DFT results

| Formula | Space group | Functional | Remark | Result |
|---|---|---|---|---|
| Al$_{4}$InAs$_{2}$Sb$_{3}$ | Cm | r2SCAN+SOC | - | hole eff. mass (directional harmonic avg.) 0.188 m_0 |
| Ba4TeSeH4 | Cmmm | TASK | doubtful | hole eff. mass (directional harmonic avg.) 1.692 m_0 |
| TaNa$_{2}$RbSe$_{4}$ | I-42m | PBEsol | - | hole eff. mass (directional harmonic avg.) 1.016 m_0; elastic stiffness constant C$_{11}$ 39.77 GPa; elastic stiffness constant C$_{12}$ 15.35 GPa; elastic stiffness constant C$_{13}$ 11.48 GPa; elastic stiffness constant C$_{33}$ 21.80 GPa |
| Cu$_{2}$MgSiSSe$_{3}$ | Cm | PBEsol | - | hole eff. mass (directional harmonic avg.) 0.387 m_0; Hill shear modulus 25.26 GPa; Young's modulus (Voigt–Reuss–Hill average) 67.82 GPa; ν (Hill average) 0.343; isotropic aggregate V$_{P}$ 4.847 km s⁻¹ |
| AlSiS3 | P-31m | r²SCAN | - | hole eff. mass (directional harmonic avg.) 1.401 m_0 |
| CsKCd2Sb2 | P-3m1 | r²SCAN | - | hole eff. mass (directional harmonic avg.) 0.077 m_0 |
| ZrHfSe$_{4}$ | Pc | r²SCAN | - | hole eff. mass (directional harmonic avg.) 0.307 m_0; mixing energy relative to ZrSe$_{2}$ and HfSe$_{2}$ in the Pca21 structure 0.267 meV per atom |
| GaNa$_{2}$KH$_{6}$ | Fm-3m | PBEsol+D3(BJ) | - | hole eff. mass (directional harmonic avg.) 4.070 m_0 |
| Al$_{3}$Ga$_{2}$InP$_{6}$ | C2 | PBEsol | - | hole eff. mass (directional harmonic avg.) 0.273 m_0; Hill shear modulus 44.97 GPa; Young's modulus (Voigt–Reuss–Hill average) 114.2 GPa; ν (Hill average) 0.270; estimated Vickers hardness (empirical correlation) 6.791 GPa |
| In$_{6}$Te$_{2}$SeS$_{12}$ | I4/m | r²SCAN | - | hole eff. mass (directional harmonic avg.) 1.772 m_0; mixing energy relative to In$_{2}$TeS$_{4}$ and In$_{2}$SeS$_{4}$ in the I4/m structure 2.975 meV per atom |
| AlGa$_{4}$InN$_{6}$ | P3 | r²SCAN | - | hole eff. mass (directional harmonic avg.) 0.464 m_0 |
| SnSi$_{2}$N$_{4}$ | Pm | r2SCAN+rVV10 | doubtful | hole eff. mass (directional harmonic avg.) 1.677 m_0 |
| Cd$_{3}$PbSe$_{4}$ | I-42m | r²SCAN | - | hole eff. mass (directional harmonic avg.) 0.875 m_0; Hill shear modulus 5.03 GPa; Young's modulus (Voigt–Reuss–Hill average) 14.56 GPa; elastic stiffness constant C$_{11}$ 54.92 GPa; elastic stiffness constant C$_{12}$ 42.63 GPa; elastic stiffness constant C$_{13}$ 42.31 GPa |
| AlB$_{2}$P$_{2}$As | C2 | vdW-DF3-opt1 | - | hole eff. mass (directional harmonic avg.) 0.270 m_0 |
| Hg$_{2}$Ag$_{3}$CuSi$_{2}$S$_{8}$ | P1 | PBEsol | - | hole eff. mass (directional harmonic avg.) 0.496 m_0; mixing energy relative to Cu$_{2}$HgSiS$_{4}$ and Ag$_{2}$HgSiS$_{4}$ in the Pmn21 structure 5.142 meV per atom |
| Ba2Sr2SeTe3 | Cmmm | r²SCAN | - | hole eff. mass (directional harmonic avg.) 0.479 m_0; Hill shear modulus 21.04 GPa; Young's modulus (Voigt–Reuss–Hill average) 52.44 GPa; mixing energy relative to Ba$_{4}$SeTe$_{3}$ and Sr$_{4}$SeTe$_{3}$ in the Cmmm structure 16.08 meV per atom; ν (Hill average) 0.246; isotropic aggregate V$_{P}$ 3.599 km s⁻¹ |
| MgOsO4 | Cmmm | r²SCAN | - | hole eff. mass (directional harmonic avg.) 1.393 m_0 |
| Sr$_{6}$S$_{5}$Se | C2/m | v2-sregTM | - | hole eff. mass (directional harmonic avg.) 0.548 m_0 |
| CsKTe3 | Cmc21 | MS2 | doubtful | hole eff. mass (directional harmonic avg.) 1.058 m_0 |
| Zn$_{2}$PBr | I-42d | mBEEF | doubtful | hole eff. mass (directional harmonic avg.) 0.841 m_0 |
| CsRbLiSb | P21/m | revTPSS | doubtful | hole eff. mass (directional harmonic avg.) 2.239 m_0 |
| HgCd$_{2}$MgTe$_{4}$ | P3m1 | r²SCAN | - | hole eff. mass (directional harmonic avg.) 0.195 m_0 |
| Ag$_{6}$TeO$_{6}$ | R-3 | r²SCAN | - | hole eff. mass (directional harmonic avg.) 1.393 m_0 |
| CaK$_{2}$Br$_{4}$ | C2/m | PBEsol | doubtful | hole eff. mass (directional harmonic avg.) 1.865 m_0 |